Simulation summary

Q: What does r²SCAN ΔSCF give for the v_W-v_S complex in 2H-tungsten disulphide (P63/mmc, hexagonal) (2H polytype, at the measured lattice, charge 0, atom: W with 5 S at 2.28 to 2.42 Å, 2.3 Å from the defect) (remark: such values missed their lab check, which had only other elements; less sure, as charge may have moved towards the hole)?
A: The W 4f binding energy shift with respect to the pristine bulk is 0.09 eV and the screening contribution to the W 4f binding-energy shift with respect to the pristine crystal is -0.15 eV.

Task: estimate the r²SCAN ΔSCF result for the N_Se-N_Se complex in 2H-tungsten(IV) selenide (2H polytype, at the measured lattice, charge 0, atom: W with 2 N at 2.00 Å and 4 Se at 2.56 to 2.59 Å, 2.0 Å from the defect) (remark: such values missed their lab check, which had only other elements).
Answer: W 4f binding energy shift with respect to the pristine bulk 0.37 eV, initial-state W 4f binding-energy shift with respect to the pristine crystal 0.34 eV and screening contribution to the W 4f binding-energy shift with respect to the pristine crystal 0.03 eV